Computed values

r²SCAN predicts that Fe$_2$IrMnO$_8$ (space group C2/m, monoclinic) has a V/N of 10.0 Å^3/atom.
r²SCAN predicts that Rh3AgZn4 (space group Im-3m) has a V/N of 13.7 Å^3/atom.
r²SCAN gives CuLuMgS$_3$ (space group Cmcm, orthorhombic) a V/N of 17.8 Å^3/atom.
r²SCAN predicts that LiYBr2 (space group P63/mmc) has a V/N of 22.9 Å^3/atom.